Simulation summary

At the level of a mean-field microkinetic model on rev-vdW-DF2 (worse than guessing on published processes), thermal MoCp2Cl2/Zn(C2H5)2 ALD of Mo on Mo(110) (doses: 10 Pa for 2 s then 100 Pa for 10 s, with 5 s purges) (remark: this model missed its lab check; the precursor already loosens a ligand as it lands; the model has no sink for the precursor's carbon, so any that stays limits growth; no growth of Mo, with solid C favoured; that may be false, as this functional puts deposition too far uphill) shows a net Mo deposition per ALD cycle at 200 °C of 0.00 atoms/nm², a net Mo deposition per ALD cycle at 300 °C of 0.00 atoms/nm² and a net Mo deposition per ALD cycle at 400 °C of 0.00 atoms/nm².
At the r²SCAN on HSE06 geometries level, a P atom occupying a Si lattice site complexed with the Si vacancy (PSi–VSi) in 3C-SiC (3C polytype, charge -1, spin 1, about Cs symmetry, nucleus: P with 4 C at 1.70 to 1.85 Å, part of the defect, 3.71 Å from the atom with the most spin) (remark: the isotropic part lacks core polarization) shows an isotropic component of the phosphorus-31 hyperfine tensor of 0.17 MHz and a dipolar ³¹P hyperfine coupling T (A∥ = A_iso + 2T) of 0.57 MHz.
According to r²SCAN+rVV10, the reaction Zr(NMe2)4 → Zr(NMe2)3* + NMe2* (dissociative adsorption) on bare wurtzite ZnO(10-10) (1.34 nm² cell) (remark: this method missed its lab check on barriers; a higher saddle may lie on the way; crowded by its periodic images; the saddle covers only a later part of the step) has an Ea from the adsorbed state of 0.20 eV and an ETS relative to separated reactants of -3.96 eV.
According to r²SCAN, an ordered alloy formed by replacing 1 out of every 16 Ru atoms with P in Ru (P63/mmc, no. 194) (neutral Ru15P cell of symmetry Pm, in tension along [0001], other stresses relaxed) (remark: run without spin, though a magnetic state lies lower at the highest stress; the cell distorts with no load, and only one orientation of that was followed) has a volume change at 10.6% tensile strain of 6.4 %, a volume change at 11.2% tensile strain of 6.7 % and a volume change at 12.5% tensile strain of 7.3 %.
According to HSE06 on r²SCAN geometries, an O atom (bonded to 3 Ga; 2.78 Å from the defect) at an O vacancy holding one H (charge +1; as H on metal; the missing O was bonded to 2 In and 2 Ga; nearest metals Ga at 1.8 Å, Ga at 2.6 Å, In at 2.7 Å, Ga at 3.5 Å and Ga at 3.5 Å) in non-crystalline In-Ga oxide of metal composition In:Ga = 2:1 (remark: such values missed their lab check; a learned potential made the glass; includes a lasting rearrangement of the glass) has a ¹⁷O quadrupole coupling constant (C_Q) of 6.85 MHz.
At the LAK on r²SCAN geometries level, P63mc AlN containing 1.3×10²¹ cm⁻³ of Sn_Al substitutional defects (2.78% of Al sites) (periodic dopants in the neutral charge state, lattice vectors of the r2SCAN-relaxed undoped host, spin-orbit effects omitted) (remark: not checked against measurements) shows a calculated average position of the spin-majority impurity-derived gap band with respect to the valence band top of 3.79 eV, a calculated lowest energy of the dopant-induced majority-spin band in the gap, referenced to the top of the valence band of 3.62 eV, a calculated upper edge of the majority-spin impurity band in the gap, measured from the valence band maximum of 3.86 eV, an electron filling of the in-gap majority-spin dopant band of 100 %, a Sn site-projected character of the majority-spin impurity band (IB) within the bandgap of 32 % and a weight on the first coordination shell of Sn of the majority-spin impurity band (IB) within the bandgap of 53 %.
At the r²SCAN+rVV10 level, the reaction MgCl2(DME)* + 2 H* (on O) → Mg vacancy holding 2 H + MgCl2(DME)(g) (DME = 1,2-dimethoxyethane) at a top Mg atom (originally bonded to 5 O) on bare MgO(100) surface (periodic surface cell, 1.41 nm² in area) (remark: not checked against measurements; a state may be metastable) shows an etch product desorption energy of 2.84 eV.
According to PBEsol on r²SCAN geometries, a K atom occupying an Ir lattice site (KIr) in tetragonal IrO2 (P42/mnm, no. 136) (remark: not checked against measurements) has a solution energy of K relative to bulk K and bulk Ir of 2.40 eV.
At the r²SCAN+rVV10 level, the band of the umbrella of CH3 bonded to N (6 modes per cell) at the reacting site after the step Ge-H* + Hf(NMe2)4 → Ge-Hf(NMe2)3* + HNMe2 on hydrogen-terminated germanium (100)-(2×1) with one hydrogen atom at each end of every dimer (computational cell 1.3 nm² in area) (remark: not checked against measurements; the product may have lower forms) shows an IIR per cell (E ⊥ surface) of 7.0 km/mol.
According to HSE06, an As vacancy near the interface of In0.5Ga0.5As strained in-plane to the InP(001) lattice (6.6 Å into In0.5Ga0.5As from interface no. 1, site having 2 Ga and 2 In atoms as bonding partners) (remark: one site in one model; one charge is only metastable; this method missed its lab check) has a defect level above the In0.5Ga0.5As VBM for a change of charge from +1 to 0 with atoms frozen in the initial-state geometry of 1.21 eV, a reorganisation energy released in charge state 0 after vertical charge transition from +1 of 0.42 eV, a defect level above the In0.5Ga0.5As VBM for a change of charge from 0 to +1 with atoms frozen in the initial-state geometry of 0.37 eV, a reorganisation energy released in charge state +1 after vertical charge transition from 0 of 0.41 eV and a mass-weighted distortion ΔQ (+1/0) of 6.0 amu^½ Å.
At the HSE06 on r²SCAN geometries level, AlAs (F-43m) (in hydrostatic tension) (remark: not checked against measurements) shows a theoretical strength in hydrostatic tension estimated at the r2SCAN peak-stress strain of 12.5 GPa.
At the PBE0-D3(BJ)/SMD//B3LYP-D4 level, the aqueous cleavage of the Si-O bond of SiF3-OSn(OH)3 (a cluster model of a silicate of Sn) by F⁻ (3 further explicit waters, etchant at 1 mol/L, associative path) (remark: this method missed its lab check; the metal has fewer neighbors than in many solids, so may react far more easily than its film; the metal may hold too few waters; forms with a further bridge, which can be much lower, were left out) shows a Δ‡G at 25 °C (greatest increase from the reactants or any preceding local minimum) of 30.5 kJ/mol and a log10(k_Eyring/s⁻¹) per bond at 25 °C with 1 mol/L etchant of 7.4.